In on the As site near the interface of HfO2 on In-terminated InAs(001), 8.2 Å from interface 1 toward the InAs bulk, top cation-terminated (001) InAs/HfO2 boundary, bonds to 4 In
functional: TASK
remark: one site in one model; one charge is only metastable; includes a wider rearrangement of the stack; not converged with the cell's size; its depth differs with its charge; the same calculation in HSE06 missed its lab check
transition level above valence band of InAs (+4/+2): -0.36 eV